Relaxed structures from a DFT study of interstitial W inside the layer in free-standing monolayer WSi2N4

They can include metastable forms and reference structures, such as a clean host or a free molecule. Learned potentials proposed many of the starting structures, and made any amorphous part.

A slab (N144Si72W37, charge +1, net moment 1 μB), relaxed in HSE06:
253
Lattice="17.3367 0 0 -8.6683 15.014 0 0 0 23" pbc="T T F"
N 0 3.416 7.906
N -5.71 13.306 7.906
N 5.71 13.306 7.906
N 1.454 0.839 7.966
N 4.336 0.83 8.036
N 7.225 0.834 8.037
N 10.112 0.834 8.037
N 13 0.83 8.036
N 15.883 0.839 7.966
N 2.887 3.34 8.036
N 5.778 3.336 8.036
N 8.668 3.337 8.034
N 11.559 3.336 8.036
N 14.45 3.341 8.036
N 4.335 5.84 8.037
N 7.224 5.839 8.034
N 10.113 5.839 8.034
N 13.002 5.84 8.037
N -1.448 5.861 8.028
N 1.448 5.861 8.028
N -2.888 8.342 8.032
N 0 8.348 8.027
N 2.888 8.342 8.032
N 5.778 8.34 8.037
N 8.668 8.343 8.036
N 11.558 8.34 8.037
N -4.317 10.829 8.028
N -1.439 10.84 8.027
N 1.439 10.84 8.027
N 4.317 10.829 8.028
N 7.219 10.844 8.036
N 10.118 10.844 8.036
N -2.869 13.338 8.028
N 0 13.344 8.032
N 2.868 13.338 8.028
N 8.668 13.335 7.965
Si 0 1.751 8.343
Si -7.153 14.139 8.343
Si 7.152 14.139 8.343
Si 2.9 1.674 8.523
Si 5.783 1.669 8.525
Si 8.668 1.67 8.523
Si 11.554 1.669 8.525
Si 14.436 1.675 8.523
Si -1.447 4.199 8.502
Si 1.447 4.199 8.503
Si 4.336 4.174 8.525
Si 7.224 4.171 8.522
Si 10.112 4.171 8.522
Si 13 4.174 8.525
Si -2.893 6.681 8.523
Si 0 6.687 8.517
Si 2.893 6.681 8.523
Si 5.781 6.672 8.523
Si 8.668 6.672 8.522
Si 11.556 6.672 8.523
Si -4.329 9.168 8.523
Si -1.443 9.176 8.519
Si 1.443 9.176 8.519
Si 4.329 9.168 8.523
Si 7.222 9.172 8.525
Si 10.115 9.172 8.525
Si -5.756 11.661 8.503
Si -2.877 11.67 8.517
Si 0 11.676 8.519
Si 2.877 11.67 8.518
Si 5.756 11.661 8.502
Si 8.668 11.665 8.523
Si -4.309 14.168 8.503
Si -1.436 14.179 8.523
Si 1.436 14.179 8.523
Si 4.308 14.168 8.502
N 0 1.923 10.097
N -7.004 14.052 10.097
N 7.004 14.053 10.097
N -1.445 4.203 10.248
N 1.445 4.203 10.248
N -5.751 11.661 10.248
N 5.751 11.661 10.248
N -4.306 14.164 10.248
N 4.306 14.164 10.248
N 2.881 1.663 10.261
N 5.777 1.667 10.261
N 8.668 1.67 10.259
N 11.56 1.667 10.261
N 14.455 1.664 10.261
N 4.332 4.169 10.261
N 7.223 4.17 10.258
N 10.114 4.17 10.258
N 13.005 4.169 10.261
N -2.892 6.679 10.259
N 0 6.688 10.254
N 2.892 6.679 10.259
N 5.781 6.672 10.259
N 8.668 6.674 10.258
N 11.556 6.672 10.259
N -4.33 9.17 10.259
N -1.443 9.176 10.255
N 1.443 9.176 10.255
N 4.33 9.17 10.259
N 7.224 9.178 10.261
N 10.113 9.178 10.261
N -2.876 11.67 10.254
N 0 11.676 10.255
N 2.876 11.67 10.254
N 8.668 11.687 10.261
N -1.438 14.179 10.259
N 1.438 14.179 10.259
W 0 0 10.442
W 8.668 0.001 11.5
W 4.329 2.499 11.5
W 7.223 2.503 11.5
W 10.114 2.503 11.5
W 13.007 2.499 11.5
W -1.442 2.552 11.5
W 1.442 2.551 11.5
W -2.89 5.017 11.5
W 0 5.033 11.5
W 2.89 5.017 11.5
W 5.779 5.004 11.5
W 8.668 5.005 11.5
W 11.557 5.004 11.5
W -4.335 7.506 11.5
W -1.445 7.515 11.5
W 1.445 7.515 11.5
W 4.335 7.506 11.5
W 7.224 7.507 11.5
W 10.112 7.507 11.5
W -5.768 10.003 11.5
W -2.883 10.005 11.5
W 0 10.009 11.5
W 2.883 10.005 11.5
W 5.769 10.003 11.5
W 8.668 10.015 11.5
W -7.18 12.489 11.5
W -4.31 12.498 11.5
W -1.438 12.508 11.5
W 1.438 12.508 11.5
W 4.31 12.498 11.5
W 7.18 12.489 11.5
W -5.738 14.987 11.5
W -2.879 15.008 11.5
W 2.879 15.008 11.5
W 5.738 14.987 11.5
W 0.001 0 12.557
N 2.881 1.663 12.739
N 5.777 1.667 12.739
N 8.668 1.67 12.741
N 11.56 1.667 12.739
N 14.456 1.663 12.739
N 4.332 4.169 12.739
N 7.223 4.17 12.742
N 10.114 4.17 12.742
N 13.005 4.169 12.739
N -2.892 6.679 12.741
N 0 6.688 12.746
N 2.892 6.679 12.741
N 5.781 6.672 12.741
N 8.668 6.674 12.742
N 11.556 6.672 12.741
N -4.33 9.17 12.741
N -1.443 9.176 12.745
N 1.443 9.176 12.745
N 4.33 9.17 12.741
N 7.224 9.178 12.739
N 10.113 9.178 12.739
N -2.876 11.67 12.746
N 0 11.676 12.745
N 2.876 11.67 12.746
N 8.668 11.687 12.739
N -1.438 14.179 12.741
N 1.438 14.179 12.741
N -1.445 4.203 12.752
N 1.445 4.203 12.752
N -5.751 11.661 12.752
N 5.751 11.661 12.752
N -4.306 14.164 12.752
N 4.306 14.164 12.752
N -0.001 1.922 12.903
N -7.004 14.052 12.903
N 7.004 14.053 12.903
Si 2.9 1.675 14.477
Si 5.783 1.669 14.475
Si 8.668 1.67 14.477
Si 11.554 1.669 14.475
Si 14.436 1.675 14.477
Si -1.447 4.199 14.497
Si 1.447 4.199 14.497
Si 4.336 4.174 14.475
Si 7.224 4.171 14.478
Si 10.112 4.171 14.478
Si 13 4.174 14.475
Si -2.893 6.681 14.477
Si 0 6.687 14.482
Si 2.893 6.681 14.477
Si 5.781 6.672 14.477
Si 8.668 6.672 14.478
Si 11.556 6.672 14.477
Si -4.329 9.168 14.477
Si -1.443 9.176 14.481
Si 1.443 9.176 14.481
Si 4.329 9.168 14.477
Si 7.222 9.172 14.475
Si 10.115 9.172 14.475
Si -5.756 11.661 14.497
Si -2.877 11.67 14.482
Si 0 11.676 14.481
Si 2.877 11.67 14.482
Si 5.756 11.661 14.497
Si 8.668 11.665 14.477
Si -4.308 14.168 14.497
Si -1.436 14.179 14.477
Si 1.436 14.179 14.477
Si 4.308 14.168 14.497
Si 0 1.751 14.657
Si -7.152 14.139 14.657
Si 7.152 14.139 14.657
N 1.454 0.839 15.033
N 4.336 0.83 14.964
N 7.224 0.834 14.963
N 10.112 0.834 14.963
N 13 0.83 14.964
N 15.883 0.84 15.035
N 2.887 3.34 14.964
N 5.778 3.336 14.963
N 8.668 3.337 14.966
N 11.559 3.336 14.963
N 14.45 3.341 14.964
N 4.334 5.84 14.963
N 7.224 5.839 14.966
N 10.113 5.839 14.966
N 13.002 5.84 14.963
N -1.448 5.861 14.972
N 1.448 5.861 14.972
N -2.888 8.342 14.968
N 0 8.348 14.973
N 2.888 8.342 14.968
N 5.778 8.34 14.963
N 8.668 8.343 14.963
N 11.558 8.34 14.963
N -4.317 10.829 14.972
N -1.439 10.84 14.973
N 1.439 10.84 14.973
N 4.317 10.829 14.972
N 7.219 10.844 14.964
N 10.118 10.844 14.964
N -2.868 13.338 14.972
N 0 13.344 14.968
N 2.868 13.338 14.972
N 8.668 13.335 15.034
N 0 3.416 15.094
N -5.71 13.306 15.094
N 5.71 13.306 15.094

A slab (N144Si72W37), relaxed in HSE06:
253
Lattice="17.3367 0 0 -8.6683 15.014 0 0 0 23" pbc="T T F"
N 1.46 0.843 7.938
N 15.877 0.843 7.939
N 0 3.419 7.887
N -5.708 13.305 7.886
N 5.708 13.305 7.887
N 8.668 13.328 7.938
N 4.338 0.83 8.029
N 7.225 0.834 8.034
N 10.112 0.834 8.034
N 12.999 0.83 8.03
N 2.888 3.342 8.03
N 5.777 3.336 8.034
N 8.668 3.337 8.031
N 11.559 3.336 8.034
N 14.449 3.342 8.03
N 4.335 5.84 8.034
N 7.224 5.839 8.031
N 10.113 5.839 8.031
N 13.002 5.84 8.033
N -1.448 5.861 8.024
N 1.449 5.861 8.024
N -2.888 8.342 8.03
N 0 8.348 8.024
N 2.888 8.342 8.03
N 5.778 8.34 8.034
N 8.668 8.343 8.034
N 11.559 8.34 8.034
N -4.317 10.829 8.024
N -1.439 10.84 8.024
N 1.439 10.84 8.025
N 4.317 10.829 8.024
N 7.218 10.842 8.03
N 10.119 10.842 8.029
N -2.868 13.338 8.024
N 0 13.344 8.03
N 2.868 13.338 8.024
Si 0 1.747 8.337
Si -7.156 14.141 8.338
Si 7.156 14.141 8.338
Si 2.897 1.673 8.52
Si 5.781 1.667 8.528
Si 8.668 1.669 8.526
Si 11.556 1.667 8.528
Si 14.44 1.673 8.52
Si -1.443 4.195 8.503
Si 1.443 4.195 8.503
Si 4.334 4.173 8.528
Si 7.223 4.17 8.525
Si 10.113 4.17 8.525
Si 13.003 4.173 8.528
Si -2.892 6.679 8.526
Si 0 6.685 8.521
Si 2.892 6.679 8.526
Si 5.78 6.672 8.526
Si 8.668 6.673 8.525
Si 11.557 6.672 8.526
Si -4.33 9.17 8.526
Si -1.443 9.176 8.522
Si 1.443 9.176 8.522
Si 4.33 9.17 8.526
Si 7.222 9.174 8.528
Si 10.115 9.174 8.528
Si -5.757 11.667 8.503
Si -2.879 11.671 8.521
Si 0 11.676 8.522
Si 2.879 11.671 8.521
Si 5.757 11.667 8.503
Si 8.668 11.669 8.52
Si -4.314 14.166 8.503
Si -1.438 14.179 8.526
Si 1.438 14.179 8.526
Si 4.314 14.167 8.503
N 0 1.915 10.072
N -7.01 14.057 10.072
N 7.01 14.056 10.073
N -1.443 4.197 10.245
N 1.443 4.197 10.245
N -5.755 11.666 10.245
N 5.755 11.666 10.245
N -4.312 14.165 10.245
N 4.312 14.165 10.245
N 2.887 1.667 10.256
N 5.777 1.666 10.261
N 8.668 1.67 10.259
N 11.56 1.666 10.261
N 14.45 1.667 10.256
N 4.331 4.17 10.261
N 7.223 4.17 10.258
N 10.114 4.17 10.258
N 13.006 4.17 10.261
N -2.891 6.678 10.259
N 0 6.686 10.255
N 2.891 6.678 10.259
N 5.78 6.672 10.259
N 8.668 6.674 10.258
N 11.556 6.672 10.259
N -4.331 9.171 10.259
N -1.443 9.176 10.255
N 1.443 9.176 10.255
N 4.331 9.171 10.259
N 7.222 9.178 10.261
N 10.114 9.178 10.261
N -2.878 11.671 10.255
N 0 11.676 10.255
N 2.878 11.671 10.255
N 8.668 11.681 10.256
N -1.44 14.179 10.259
N 1.44 14.179 10.259
W 0 0.001 10.445
W 8.668 0.001 11.5
W -1.447 2.537 11.5
W 1.447 2.537 11.5
W 4.329 2.499 11.5
W 7.223 2.502 11.5
W 10.114 2.502 11.5
W 13.008 2.5 11.5
W -2.885 5.013 11.5
W 0 5.025 11.5
W 2.885 5.013 11.5
W 5.778 5.004 11.5
W 8.668 5.005 11.5
W 11.558 5.004 11.5
W -4.335 7.507 11.5
W -1.445 7.513 11.5
W 1.445 7.513 11.5
W 4.335 7.507 11.5
W 7.224 7.508 11.5
W 10.113 7.508 11.5
W -5.769 10.008 11.5
W -2.884 10.006 11.5
W 0 10.009 11.5
W 2.884 10.006 11.5
W 5.769 10.008 11.5
W 8.668 10.015 11.5
W -7.195 12.493 11.5
W -4.316 12.501 11.5
W -1.439 12.509 11.5
W 1.439 12.509 11.5
W 4.316 12.501 11.5
W 7.195 12.493 11.5
W -5.748 14.998 11.5
W -2.884 15.006 11.5
W 2.884 15.006 11.5
W 5.748 14.998 11.5
W 0.001 0 12.555
N 2.887 1.667 12.744
N 5.777 1.666 12.739
N 8.668 1.67 12.741
N 11.56 1.666 12.739
N 14.45 1.667 12.744
N 4.331 4.17 12.739
N 7.223 4.17 12.742
N 10.114 4.17 12.742
N 13.005 4.17 12.739
N -2.891 6.678 12.741
N 0 6.686 12.745
N 2.891 6.678 12.741
N 5.78 6.672 12.741
N 8.668 6.674 12.742
N 11.556 6.672 12.741
N -4.331 9.171 12.741
N -1.443 9.176 12.745
N 1.443 9.176 12.745
N 4.331 9.171 12.741
N 7.222 9.178 12.739
N 10.114 9.178 12.739
N -2.878 11.671 12.745
N 0 11.676 12.745
N 2.878 11.671 12.745
N 8.668 11.681 12.744
N -1.44 14.179 12.741
N 1.44 14.179 12.741
N -1.443 4.197 12.755
N 1.443 4.197 12.755
N -5.755 11.666 12.755
N 5.755 11.666 12.755
N -4.312 14.165 12.755
N 4.312 14.165 12.755
N 0 1.915 12.928
N -7.01 14.056 12.928
N 7.01 14.057 12.928
Si 2.897 1.673 14.48
Si 5.781 1.667 14.472
Si 8.668 1.669 14.474
Si 11.556 1.667 14.472
Si 14.44 1.673 14.48
Si -1.443 4.195 14.497
Si 1.443 4.195 14.497
Si 4.334 4.173 14.472
Si 7.223 4.17 14.475
Si 10.113 4.17 14.475
Si 13.003 4.173 14.472
Si -2.892 6.68 14.474
Si 0 6.685 14.479
Si 2.892 6.679 14.474
Si 5.78 6.672 14.474
Si 8.668 6.673 14.475
Si 11.557 6.672 14.474
Si -4.33 9.17 14.474
Si -1.443 9.176 14.478
Si 1.443 9.176 14.478
Si 4.33 9.17 14.474
Si 7.222 9.174 14.472
Si 10.115 9.174 14.472
Si -5.757 11.667 14.497
Si -2.879 11.671 14.479
Si 0 11.676 14.478
Si 2.879 11.671 14.479
Si 5.757 11.667 14.497
Si 8.668 11.669 14.48
Si -4.314 14.167 14.497
Si -1.438 14.179 14.474
Si 1.438 14.179 14.474
Si 4.314 14.167 14.497
Si 0 1.747 14.663
Si -7.156 14.141 14.663
Si 7.156 14.141 14.663
N 4.338 0.83 14.97
N 7.225 0.834 14.966
N 10.112 0.834 14.966
N 12.998 0.83 14.97
N 2.888 3.342 14.97
N 5.777 3.336 14.966
N 8.668 3.337 14.969
N 11.559 3.336 14.966
N 14.449 3.342 14.97
N 4.335 5.84 14.966
N 7.224 5.839 14.969
N 10.113 5.839 14.969
N 13.002 5.84 14.966
N -1.448 5.861 14.976
N 1.448 5.861 14.976
N -2.888 8.342 14.97
N 0 8.348 14.975
N 2.888 8.342 14.97
N 5.778 8.34 14.966
N 8.668 8.343 14.966
N 11.559 8.34 14.966
N -4.317 10.829 14.976
N -1.439 10.84 14.975
N 1.439 10.84 14.975
N 4.317 10.829 14.976
N 7.218 10.842 14.97
N 10.119 10.842 14.97
N -2.868 13.338 14.976
N 0 13.344 14.97
N 2.868 13.338 14.976
N 1.46 0.843 15.061
N 15.877 0.843 15.062
N 0 3.419 15.114
N -5.708 13.305 15.113
N 5.708 13.305 15.114
N 8.668 13.329 15.061

A slab (N144Si72W37, charge -1, net moment 1 μB), relaxed in r2SCAN+rVV10:
253
Lattice="17.354 0 0 -8.677 15.029 0 0 0 23" pbc="T T F"
N 1.495 0.864 7.87
N 15.859 0.863 7.871
N 0 3.398 7.886
N -5.735 13.331 7.887
N 5.735 13.331 7.887
N 8.677 13.301 7.869
N 4.352 0.831 8.015
N 7.234 0.835 8.021
N 10.12 0.835 8.022
N 13.002 0.831 8.015
N 5.784 3.34 8.023
N 8.677 3.34 8.019
N 11.569 3.34 8.023
N 2.896 3.354 8.015
N 14.458 3.354 8.015
N 4.34 5.848 8.022
N 7.231 5.845 8.019
N 10.123 5.845 8.019
N 13.014 5.848 8.022
N -1.448 5.863 8.012
N 1.448 5.863 8.012
N 5.783 8.347 8.022
N 8.677 8.35 8.024
N 11.571 8.347 8.022
N -2.891 8.35 8.018
N 0 8.356 8.012
N 2.891 8.35 8.018
N -4.324 10.844 8.012
N 4.324 10.844 8.012
N 7.221 10.844 8.015
N 10.133 10.844 8.015
N -1.441 10.852 8.012
N 1.441 10.852 8.012
N -2.876 13.352 8.012
N 0 13.358 8.017
N 2.876 13.352 8.012
Si 0 1.693 8.342
Si -7.212 14.183 8.343
Si 7.212 14.183 8.343
Si 2.903 1.677 8.494
Si 5.787 1.667 8.522
Si 8.677 1.67 8.519
Si 11.567 1.667 8.522
Si 14.45 1.677 8.494
Si -1.438 4.187 8.492
Si 1.438 4.187 8.492
Si 4.338 4.178 8.522
Si 7.23 4.175 8.518
Si 10.124 4.174 8.518
Si 13.017 4.178 8.522
Si -2.892 6.684 8.518
Si 0 6.688 8.512
Si 2.892 6.684 8.518
Si 5.785 6.68 8.519
Si 8.677 6.68 8.518
Si 11.569 6.68 8.519
Si -4.335 9.183 8.518
Si -1.445 9.185 8.514
Si 1.445 9.185 8.514
Si 4.335 9.183 8.518
Si 7.227 9.183 8.522
Si 10.127 9.183 8.522
Si -5.771 11.691 8.492
Si -2.885 11.685 8.512
Si 0 11.688 8.514
Si 2.885 11.685 8.513
Si 5.771 11.691 8.492
Si 8.677 11.676 8.494
Si -4.333 14.181 8.492
Si -1.443 14.192 8.518
Si 1.443 14.192 8.518
Si 4.333 14.181 8.492
N 0.001 1.921 10.072
N -7.016 14.069 10.072
N 7.015 14.069 10.072
N 2.888 1.668 10.239
N 14.466 1.667 10.239
N -1.445 4.203 10.236
N 1.445 4.203 10.236
N 7.23 4.175 10.25
N 10.123 4.175 10.25
N -2.894 6.685 10.25
N 0 6.693 10.246
N 2.893 6.685 10.25
N 8.677 6.68 10.25
N -4.335 9.181 10.25
N -1.444 9.186 10.246
N 1.444 9.186 10.246
N 4.335 9.181 10.25
N -5.761 11.676 10.236
N -2.881 11.683 10.246
N 0 11.687 10.246
N 2.881 11.683 10.246
N 5.761 11.676 10.236
N 8.677 11.694 10.239
N -4.316 14.18 10.236
N -1.441 14.193 10.25
N 1.441 14.193 10.25
N 4.315 14.18 10.236
N 5.784 1.668 10.253
N 8.677 1.672 10.25
N 11.57 1.668 10.253
N 4.336 4.175 10.253
N 13.018 4.175 10.253
N 5.786 6.679 10.251
N 11.568 6.679 10.251
N 7.23 9.186 10.253
N 10.124 9.186 10.253
W -0.001 0.002 10.428
W 8.677 0 11.5
W -1.447 2.54 11.5
W 1.447 2.54 11.501
W 4.33 2.5 11.5
W 7.229 2.505 11.5
W 10.125 2.505 11.5
W 13.023 2.5 11.5
W -2.888 5.018 11.5
W 0 5.029 11.5
W 2.887 5.018 11.5
W 5.784 5.009 11.5
W 8.677 5.01 11.5
W 11.57 5.008 11.5
W -4.339 7.515 11.5
W -1.446 7.521 11.5
W 1.446 7.521 11.5
W 4.339 7.515 11.5
W 7.231 7.516 11.5
W 10.123 7.516 11.5
W -5.775 10.02 11.5
W -2.887 10.017 11.5
W 0 10.02 11.5
W 2.887 10.017 11.5
W 5.775 10.02 11.5
W 8.677 10.028 11.5
W -7.202 12.506 11.5
W -4.323 12.515 11.5
W -1.441 12.521 11.5
W 1.441 12.521 11.5
W 4.322 12.515 11.5
W 7.201 12.506 11.5
W -5.755 15.012 11.5
W -2.888 15.021 11.5
W 2.888 15.021 11.5
W 5.754 15.012 11.5
W 0 0.001 12.574
N 5.784 1.668 12.747
N 8.677 1.672 12.749
N 11.57 1.668 12.747
N 4.336 4.175 12.747
N 7.231 4.175 12.75
N 10.123 4.175 12.75
N 13.018 4.175 12.747
N -2.894 6.685 12.75
N 2.893 6.685 12.75
N 5.786 6.679 12.749
N 11.568 6.679 12.749
N -4.335 9.181 12.75
N 7.23 9.186 12.747
N 10.124 9.186 12.747
N -1.441 14.193 12.75
N 1.441 14.193 12.75
N 2.888 1.668 12.761
N 14.466 1.668 12.761
N -1.445 4.203 12.764
N 1.445 4.203 12.764
N 0 6.693 12.754
N 8.677 6.68 12.75
N -1.444 9.186 12.753
N 1.444 9.186 12.753
N 4.334 9.181 12.75
N -5.761 11.676 12.764
N -2.881 11.683 12.754
N 0 11.687 12.753
N 2.881 11.683 12.754
N 5.76 11.676 12.764
N 8.677 11.693 12.761
N -4.316 14.18 12.764
N 4.315 14.18 12.764
N 0 1.92 12.929
N -7.015 14.069 12.928
N 7.015 14.07 12.929
Si 2.904 1.677 14.507
Si 5.787 1.667 14.478
Si 8.677 1.67 14.481
Si 11.567 1.667 14.478
Si 14.451 1.676 14.506
Si -1.438 4.187 14.508
Si 1.438 4.187 14.508
Si 4.337 4.178 14.478
Si 7.23 4.174 14.482
Si 10.124 4.174 14.482
Si 13.017 4.178 14.478
Si -2.892 6.684 14.482
Si 0 6.688 14.487
Si 2.892 6.684 14.482
Si 5.785 6.68 14.481
Si 8.677 6.68 14.482
Si 11.569 6.679 14.481
Si -4.335 9.183 14.482
Si -1.445 9.185 14.486
Si 1.445 9.185 14.486
Si 4.335 9.183 14.482
Si 7.227 9.183 14.478
Si 10.127 9.183 14.478
Si -5.771 11.691 14.508
Si -2.885 11.685 14.487
Si 0 11.688 14.486
Si 2.885 11.685 14.487
Si 5.771 11.69 14.508
Si 8.677 11.676 14.507
Si -4.333 14.181 14.508
Si -1.443 14.192 14.482
Si 1.443 14.192 14.482
Si 4.333 14.181 14.508
Si 0 1.694 14.659
Si -7.212 14.183 14.658
Si 7.212 14.182 14.658
N 4.352 0.831 14.985
N 7.234 0.835 14.978
N 10.12 0.835 14.978
N 13.002 0.831 14.985
N 5.785 3.34 14.976
N 8.677 3.34 14.98
N 11.569 3.34 14.977
N 2.896 3.354 14.985
N 14.458 3.353 14.985
N 4.34 5.847 14.978
N 7.231 5.844 14.981
N 10.123 5.844 14.981
N 13.014 5.847 14.978
N -1.449 5.863 14.988
N 1.448 5.863 14.988
N 5.783 8.347 14.978
N 8.677 8.349 14.977
N 11.571 8.347 14.978
N -2.891 8.35 14.982
N 0 8.355 14.987
N 2.891 8.35 14.982
N -4.324 10.844 14.988
N 4.324 10.844 14.988
N 7.221 10.844 14.985
N 10.133 10.844 14.985
N -1.441 10.852 14.987
N 1.441 10.852 14.987
N -2.876 13.352 14.988
N 0 13.358 14.982
N 2.876 13.352 14.988
N 1.495 0.864 15.13
N 15.859 0.863 15.129
N 0 3.399 15.114
N -5.735 13.33 15.114
N 5.734 13.33 15.114
N 8.677 13.302 15.131

A slab (N144Si72W37, charge -1, net moment 1 μB), relaxed in HSE06:
253
Lattice="17.3367 0 0 -8.6683 15.014 0 0 0 23" pbc="T T F"
N 1.493 0.862 7.881
N 15.844 0.862 7.881
N 0 3.397 7.893
N -5.727 13.316 7.893
N 5.727 13.316 7.893
N 8.668 13.29 7.88
N 4.347 0.83 8.025
N 7.226 0.834 8.031
N 10.11 0.834 8.031
N 12.989 0.83 8.025
N 2.893 3.35 8.025
N 5.779 3.336 8.033
N 8.668 3.337 8.029
N 11.558 3.336 8.033
N 14.444 3.35 8.025
N 4.335 5.841 8.031
N 7.224 5.839 8.029
N 10.113 5.839 8.029
N 13.001 5.842 8.031
N -1.447 5.857 8.022
N 1.447 5.857 8.022
N -2.888 8.342 8.027
N 0 8.347 8.022
N 2.888 8.342 8.027
N 5.777 8.339 8.031
N 8.668 8.341 8.033
N 11.559 8.339 8.031
N -4.32 10.833 8.022
N -1.44 10.841 8.022
N 1.44 10.841 8.022
N 4.32 10.833 8.022
N 7.214 10.834 8.025
N 10.123 10.834 8.025
N -2.873 13.339 8.022
N 0 13.345 8.027
N 2.873 13.339 8.022
Si 0 1.695 8.348
Si -7.201 14.167 8.348
Si 7.201 14.167 8.348
Si 2.9 1.674 8.504
Si 5.781 1.666 8.531
Si 8.668 1.668 8.529
Si 11.555 1.666 8.531
Si 14.437 1.674 8.504
Si -1.437 4.182 8.502
Si 1.436 4.182 8.502
Si 4.333 4.174 8.531
Si 7.223 4.17 8.528
Si 10.114 4.17 8.528
Si 13.004 4.174 8.531
Si -2.889 6.677 8.528
Si 0 6.681 8.523
Si 2.89 6.677 8.528
Si 5.779 6.673 8.529
Si 8.668 6.674 8.528
Si 11.558 6.673 8.529
Si -4.331 9.173 8.528
Si -1.444 9.176 8.524
Si 1.444 9.176 8.524
Si 4.331 9.173 8.528
Si 7.22 9.175 8.532
Si 10.117 9.175 8.531
Si -5.765 11.679 8.502
Si -2.882 11.674 8.523
Si 0 11.676 8.524
Si 2.882 11.673 8.523
Si 5.765 11.679 8.502
Si 8.668 11.665 8.504
Si -4.328 14.167 8.502
Si -1.442 14.178 8.528
Si 1.441 14.178 8.528
Si 4.328 14.167 8.502
N 0 1.917 10.076
N -7.009 14.056 10.077
N 7.009 14.056 10.077
N 2.886 1.666 10.249
N 14.45 1.667 10.249
N -1.443 4.197 10.245
N 1.443 4.197 10.245
N -5.755 11.665 10.245
N 5.756 11.666 10.245
N 8.668 11.681 10.249
N -4.312 14.166 10.245
N 4.312 14.166 10.245
N 5.778 1.666 10.262
N 8.668 1.67 10.259
N 11.559 1.666 10.262
N 4.332 4.171 10.262
N 7.223 4.17 10.259
N 10.113 4.17 10.259
N 13.005 4.171 10.262
N -2.891 6.678 10.259
N 0 6.686 10.255
N 2.891 6.678 10.259
N 5.78 6.672 10.259
N 8.668 6.673 10.259
N 11.556 6.672 10.259
N -4.33 9.172 10.259
N -1.443 9.176 10.256
N 1.443 9.176 10.256
N 4.33 9.172 10.259
N 7.222 9.177 10.262
N 10.114 9.177 10.262
N -2.878 11.671 10.255
N 0 11.675 10.256
N 2.878 11.671 10.255
N -1.44 14.178 10.259
N 1.44 14.178 10.259
W 0 0.001 10.431
W 8.668 0 11.5
W -1.446 2.536 11.5
W 1.446 2.536 11.5
W 4.327 2.498 11.5
W 7.222 2.502 11.5
W 10.114 2.502 11.5
W 13.01 2.498 11.5
W -2.885 5.013 11.5
W 0 5.023 11.5
W 2.885 5.013 11.5
W 5.778 5.004 11.5
W 8.668 5.005 11.5
W 11.559 5.004 11.5
W -4.334 7.507 11.5
W -1.445 7.513 11.5
W 1.445 7.513 11.5
W 4.334 7.507 11.5
W 7.224 7.508 11.5
W 10.113 7.508 11.5
W -5.77 10.01 11.5
W -2.884 10.007 11.5
W 0 10.009 11.5
W 2.884 10.007 11.5
W 5.77 10.01 11.5
W 8.668 10.018 11.5
W -7.195 12.494 11.5
W -4.318 12.502 11.5
W -1.44 12.509 11.5
W 1.44 12.509 11.5
W 4.318 12.503 11.5
W 7.195 12.494 11.5
W -5.75 14.998 11.5
W -2.885 15.006 11.5
W 2.885 15.006 11.5
W 5.75 14.998 11.5
W 0 0 12.569
N 5.778 1.666 12.739
N 8.668 1.67 12.741
N 11.559 1.666 12.739
N 4.332 4.171 12.739
N 7.223 4.17 12.742
N 10.113 4.17 12.742
N 13.005 4.171 12.739
N -2.891 6.678 12.742
N 0 6.686 12.746
N 2.891 6.678 12.742
N 5.78 6.672 12.741
N 8.668 6.673 12.742
N 11.556 6.672 12.741
N -4.33 9.172 12.742
N -1.443 9.176 12.745
N 1.443 9.176 12.745
N 4.33 9.172 12.742
N 7.222 9.177 12.739
N 10.114 9.177 12.739
N -2.878 11.671 12.746
N 0 11.675 12.745
N 2.878 11.671 12.746
N -1.44 14.178 12.742
N 1.44 14.178 12.742
N 2.886 1.666 12.752
N 14.451 1.666 12.751
N -1.443 4.197 12.755
N 1.443 4.197 12.755
N -5.756 11.666 12.755
N 5.756 11.666 12.755
N 8.668 11.681 12.752
N -4.312 14.166 12.755
N 4.312 14.166 12.755
N 0 1.917 12.924
N -7.009 14.056 12.924
N 7.009 14.056 12.924
Si 2.9 1.674 14.496
Si 5.781 1.666 14.469
Si 8.668 1.668 14.472
Si 11.556 1.666 14.469
Si 14.437 1.674 14.496
Si -1.436 4.182 14.498
Si 1.436 4.182 14.498
Si 4.333 4.174 14.469
Si 7.223 4.17 14.473
Si 10.114 4.17 14.473
Si 13.004 4.174 14.469
Si -2.889 6.677 14.473
Si 0 6.681 14.478
Si 2.889 6.677 14.473
Si 5.779 6.673 14.472
Si 8.668 6.674 14.473
Si 11.558 6.673 14.472
Si -4.331 9.173 14.473
Si -1.444 9.176 14.477
Si 1.444 9.176 14.477
Si 4.331 9.173 14.473
Si 7.22 9.175 14.469
Si 10.117 9.175 14.469
Si -5.765 11.679 14.498
Si -2.882 11.673 14.478
Si 0 11.676 14.477
Si 2.882 11.673 14.478
Si 5.765 11.679 14.498
Si 8.668 11.665 14.496
Si -4.328 14.167 14.498
Si -1.441 14.178 14.473
Si 1.441 14.178 14.473
Si 4.328 14.167 14.498
Si 0 1.695 14.652
Si -7.201 14.166 14.652
Si 7.201 14.166 14.652
N 4.347 0.83 14.976
N 7.226 0.834 14.97
N 10.11 0.834 14.97
N 12.99 0.83 14.976
N 2.892 3.35 14.976
N 5.779 3.336 14.968
N 8.668 3.337 14.972
N 11.558 3.336 14.968
N 14.444 3.35 14.976
N 4.335 5.841 14.97
N 7.224 5.839 14.972
N 10.113 5.839 14.972
N 13.001 5.841 14.97
N -1.447 5.857 14.979
N 1.447 5.857 14.979
N -2.888 8.342 14.974
N 0 8.347 14.979
N 2.888 8.342 14.974
N 5.777 8.339 14.97
N 8.668 8.341 14.968
N 11.56 8.339 14.97
N -4.32 10.833 14.979
N -1.44 10.841 14.979
N 1.44 10.841 14.979
N 4.32 10.833 14.979
N 7.214 10.834 14.976
N 10.123 10.834 14.976
N -2.873 13.339 14.979
N 0 13.345 14.974
N 2.873 13.339 14.979
N 1.492 0.862 15.119
N 15.844 0.862 15.12
N 0 3.397 15.108
N -5.727 13.316 15.108
N 5.727 13.316 15.108
N 8.668 13.29 15.12
